First-principles data

Mn2AlSi (P4/mmm), V_Al^{0} defect, cell size N_atoms = 32 by r2SCAN -> average outward breathing displacement of the defect's nearest neighbours -0.022 angstrom, maximum host-atom displacement 0.169 angstrom